Simulation summary

According to transition-state theory on rev-vdW-DF2//r2SCAN+rVV10, the reaction Ge (second layer) + Si (top layer) → Ge (top layer) + Si (second layer) (direct exchange between the top two layers; the two bonded atoms swap places directly, with no adatom or vacancy to help) on clean strained-Si (001) surface (2×1, +3.0% in-plane strain) (2.51 nm² simulation cell) (remark: not checked against measurements; a bare dimer is flat rather than buckled in some state; a higher saddle may lie on the way; a structure isn't fully relaxed; on this stretched face a flat dimer may be lower; other bonds change too) has a log k (base 10, s⁻¹), 400 °C of 2.7, a log k (base 10, s⁻¹), 600 °C of 5.2, a log k (base 10, s⁻¹), 800 °C of 6.7 and a log k (base 10, s⁻¹), 1000 °C of 7.8.

According to rev-vdW-DF2, the band of the wag of SiH2 bonded to Cl and Ge (one mode per cell) at the reacting site after the step SiH2Cl2(g) → SiH2Cl* + Cl* (at two bonded surface atoms (bare Ge and bare Ge)) on (110)-oriented silicon with hydrogen surface termination outside the reaction site (slab model with a cell area of 1.3 nm²) (remark: the product may have lower forms) has a harmonic frequency of 769 1/cm.

According to DFT-PBEsol, Cl in place of Al at the Al3Sc(111) / TaN(0001) (WC-type, N-terminated) coincidence interface (area per solute 0.87 nm², supercell with 1:4 surface cells, rotation angle 0°, in-plane strains in TaN of -1.6% and -1.6%) (remark: the same calculation in r2SCAN missed its lab check; an idealized interface, with no sites tried inside the TaN; the fracture surfaces are metastable; the conductor would break within itself first) has a Rice-Wang embrittlement energy per solute atom, signed negative for embrittlers and positive for cohesion enhancers, solute ending up on the TaN fracture surface of -2.45 eV.

According to PBEsol + Boltzmann transport with a constant mean free path, Na2In (space group C2221) (at the r2SCAN equilibrium geometry, lattice constants ordered a < c < b) (remark: the same calculation in r2SCAN missed its lab check; its Fermi surface is small, so slight doping could change this greatly) has an apparent Hall density at T = 295 K based on the magnitude of the average RH of 0.0583 ×10²² cm⁻³ and a Hall mobility per nm of mean free path at 295 K of 6.24 cm²/(V s).

According to harmonic transition-state theory on r2SCAN+rVV10//rev-vdW-DF2, the reaction step from MoO2Cl2* and BH2* to MoO2Cl* and BH2Cl* on the Mo(321) facet (remark: the same calculation in rev-vdW-DF2 missed its lab check on barriers; only an estimate, as no saddle converged; further bonds break past the saddle) has a log10 of the forward rate constant in site⁻¹ s⁻¹ at 200 °C and unit coverages of -5.8, a log10 of the forward rate constant in site⁻¹ s⁻¹ at 300 °C and unit coverages of -2.5, a log10 of the forward rate constant in site⁻¹ s⁻¹ at 400 °C and unit coverages of -0.3 and a log10 of the site-normalized backward rate constant in s⁻¹ at unit coverages, 300 °C of 6.7.

At the DFT-r2SCAN level, an O atom (bonded to 4 In; 3.60 Å from the defect) at an O vacancy (charge 0; the missing O was bonded to 3 In and 1 Zn; nearest metals In at 1.9 Å, In at 2.0 Å, In at 2.4 Å, Zn at 2.7 Å and Ga at 3.6 Å) in amorphous InGaZnO_x (In/Ga/Zn molar ratio 4/1/1) (remark: not checked against measurements; a learned potential made the glass; it may ionize in a larger cell; with the core hole its sign may differ) shows an O 1s binding energy shift in the initial-state approximation, relative to the O mean in the pristine film of 0.20 eV and an initial-state oxygen 1s core-electron binding energy minus that of the same atom without the defect of 0.01 eV.

According to PBE0-D3(BJ)//ωB97X-D3(BJ), the gas-phase dissociative ionization e⁻ + GeMe3(OMe) → GeMe3⁺ + OCH3 + 2 e⁻ (remark: not checked against measurements) has an Eth (thermochemical, 0 K) of 10.06 eV.

At the DFT-PBEsol level, randomly placed interstitial C atoms in Ta (space group Im-3m) (3.0 per 100 lattice sites) shows a d_min(C–C) of 3.84 Å, a d_min(C–Ta) of 2.04 Å and a d_min(Ta–Ta) of 2.63 Å.

At the optB88-vdW//rev-vdW-DF2 level, CH3CHCHC adsorbed on Al/Ni-terminated NiAl(110) (remark: the same calculation in rev-vdW-DF2 missed its lab check) shows an E_f (vs. CH4(g), H2(g)) of 4.34 eV.

According to DFT-r2SCAN, an isolated 0.72 nm thick (100) slab of Cu (space group Fm-3m) (slab of 4 atomic layers, ordered O adlayer (7.8 atoms/nm²) on the top surface) has a geometry-optimised interlayer separation (layers 1 and 2 from the top) of 1.902 Å, a geometry-optimised interlayer separation (layers 2 and 3 from the top) of 1.789 Å and a geometry-optimised interlayer separation (layers 3 and 4 from the top) of 1.736 Å.

At the RPBE on rescaled rev-vdW-DF2 geometries level, inward diffusion of O at the Ru(0001) surface (1.7 O atoms/nm², from its most stable site on the surface to that up to 2.15 Å deep) shows an overall electronic energy barrier (w/o ZPVE) of 4.10 eV.

At the optB88-vdW//rev-vdW-DF2 level, *CH3OH → *CH2OH + *H on Ir(111) predosed with fluorine to 13.6 atoms nm⁻² (periodic surface cell of 1.03 square nanometres) (remark: the same calculation in rev-vdW-DF2 missed its lab check on clean surfaces' barriers; any barrier to entering the layer is left out) shows an apparent activation barrier, referenced to the gas-phase reactant of -1.27 eV.

At the DFT-HSE06 level, substitutional N on the O site (NO) in HfZrO4 (space group P21) (ordered alloy, Wyckoff position 2a, neighbors: 2 Zr + 1 Hf + 1 O, mean distance 2.21 Å, elemental reservoirs) (remark: not checked against measurements) shows a formation energy (EF = Eg/2) of 4.70 eV, a defect charge state q (EF at midgap) of -1 e, a formation energy (charge +4, Fermi level at VBM) of -0.96 eV, a formation energy (charge +3, Fermi level at VBM) of -0.01 eV, a formation energy (charge +2, Fermi level at VBM) of 1.71 eV and a formation energy (charge +1, Fermi level at VBM) of 3.46 eV.

At the RPBE//rev-vdW-DF2 level, the reaction Ru(CH3)Cp(CO)2(g) → Ru(s) + 5 C(s) + CO2(g) + 2 CH4(g) (remark: this method missed its lab check, putting depositions too far uphill) shows a ZPE-uncorrected reaction energy (electronic energies only) of -2.81 eV, a reaction free energy ΔG(T = 200 °C, pi = 1 bar for each gas) of -3.78 eV, a reaction free energy ΔG(T = 300 °C, pi = 1 bar for each gas) of -3.96 eV and a reaction free energy ΔG(T = 400 °C, pi = 1 bar for each gas) of -4.14 eV.

According to PBE0-D3(BJ)//ωB97X-D3(BJ), gaseous Mo(iPrCp)2⁺ (quartet, cation of: bis(isopropylcyclopentadienyl)molybdenum) has an electronic energy of the doublet relative to the quartet of 0.28 eV.

At the HSE06 on r2SCAN+rVV10 geometries level, the 180° domain wall on (010) in polar orthorhombic (Pca21) Hf0.625Zr0.375O2 (with the tetragonal pattern reversed and the polar layers in register, which is locally Pbca, one random arrangement of 168 sites) (remark: not checked against measurements) shows a domain wall formation energy (DWE) of -7 mJ/m² and a mean barrier for the wall to move one step, held flat (with oxygen staying in its cation tetrahedron) of 543 mJ/m².